DFT results

Task: estimate the PBEsol result for ordered Cs0.5Rb0.5I in P-3m1, no. 164 (in the unit cell of CsRbBr2).
Answer: lowest optical phonon at the zone centre (negative if imaginary) 66.99 cm⁻¹ and mean electronic relative permittivity 3.263

Task: estimate the PBEsol result for NiCuAl2 in P4/mmm (+3% uniaxial strain along [001]).
Answer: lowest optical phonon at the zone centre (negative if imaginary) 147.0 cm⁻¹

Task: estimate the MACE-MPA-0 (machine-learned potential) result for Sn2HfZrO6 in Fm-3m.
Answer: lowest optical phonon at the zone centre (negative if imaginary) -213.5 cm⁻¹

Task: estimate the PET-OMat-S (machine-learned potential) result for a 2D form of Sb2Te3.
Answer: lowest optical phonon at the zone centre (negative if imaginary) 44.86 cm⁻¹

Task: estimate the r²SCAN result for a sheet of HfS2.
Answer: lowest optical phonon at the zone centre (negative if imaginary) 155.3 cm⁻¹

Task: estimate the PBEsol result for ordered Hf0.5Zr0.5O2 in Cmmm, no. 65 (+3% strain applied along the [100] axis).
Answer: lowest optical phonon at the zone centre (negative if imaginary) 107.5 cm⁻¹, mean electronic relative permittivity 4.917 and long-wavelength refractive index (mean over directions) 2.217

Task: estimate the PBEsol result for ordered Al0.5In0.5GaO3 in P-3m1, no. 164.
Answer: lowest optical phonon at the zone centre (negative if imaginary) 97.10 cm⁻¹

Task: estimate the MACE-MPA-0 (machine-learned potential) result for Ba2CaHf3O9 in Amm2, no. 38.
Answer: lowest optical phonon at the zone centre (negative if imaginary) -122.0 cm⁻¹

Task: estimate the PBEsol result for Ca2PbZrO6 in Fm-3m, no. 225.
Answer: lowest optical phonon at the zone centre (negative if imaginary) -239.2 cm⁻¹

Q: What does EAM (force field) give for TiAg3 in Pm-3m, no. 221?
A: The lowest optical phonon at the zone centre (negative if imaginary) is 114.8 cm⁻¹.

Q: What does GFN1-xTB (tight binding) give for a 2D form of WS2 (uniaxially strained in-plane by +2%, normal to a shortest lattice vector, remaining dimensions unchanged)?
A: The lowest optical phonon at the zone centre (negative if imaginary) is 301.8 cm⁻¹.

Task: estimate the PBEsol result for YAgSTe in Pmm2, no. 25.
Answer: lowest optical phonon at the zone centre (negative if imaginary) 65.60 cm⁻¹

Q: What does PBE give for Ga3PAs2 in Cm, no. 8 (-2% strain applied along the [010] axis)?
A: The lowest optical phonon at the zone centre (negative if imaginary) is 64.41 cm⁻¹.

Q: What does PET-OMat-S (machine-learned potential) give for Fe3Si in Pm-3m?
A: The lowest optical phonon at the zone centre (negative if imaginary) is 215.2 cm⁻¹.

Q: What does PET-OMat-S (machine-learned potential) give for WNbO4 in P-42_1m, no. 113 (remark: doubtful: it relaxed to a cell whose proportions differ from the given one's by over 8%)?
A: The lowest optical phonon at the zone centre (negative if imaginary) is 112.0 cm⁻¹.

Task: estimate the GFN1-xTB (tight binding) result for wurtzite InN (+1.5% biaxial strain parallel to (0001)).
Answer: lowest optical phonon at the zone centre (negative if imaginary) 67.52 cm⁻¹

Q: What does PBE give for CsSn2AsBr2 in P-6m2, no. 187?
A: The lowest optical phonon at the zone centre (negative if imaginary) is 33.91 cm⁻¹.

Task: estimate the SevenNet-0 (machine-learned potential) result for Pb4SSeTe2 in C2/m.
Answer: lowest optical phonon at the zone centre (negative if imaginary) 29.36 cm⁻¹

Task: estimate the PET-OMAD-S (machine-learned potential) result for CaCuP in P6_3/mmc, no. 194 (-1.5% strain applied along the [0001] axis).
Answer: lowest optical phonon at the zone centre (negative if imaginary) 104.2 cm⁻¹

Task: estimate the PET-MAD-S 1.6 (machine-learned potential) result for AgCu2Pb in F-43m, no. 216.
Answer: lowest optical phonon at the zone centre (negative if imaginary) 70.66 cm⁻¹

Task: estimate the LDA result for ordered Ga0.8Al0.2Sb in I-4m2, no. 119.
Answer: lowest optical phonon at the zone centre (negative if imaginary) 43.31 cm⁻¹

Task: estimate the MACE-MPA-0 (machine-learned potential) result for K2BiNbO6 in Fm-3m, no. 225.
Answer: lowest optical phonon at the zone centre (negative if imaginary) 86.15 cm⁻¹

Q: What does PBEsol give for Nb2CN in P-3m1 (+2% biaxial strain in the (0001) plane)?
A: The lowest optical phonon at the zone centre (negative if imaginary) is 164.7 cm⁻¹.

Task: estimate the PET-MAD-S 1.6 (machine-learned potential) result for ordered Cd0.8Zn0.2S in Imm2, no. 44.
Answer: lowest optical phonon at the zone centre (negative if imaginary) 40.18 cm⁻¹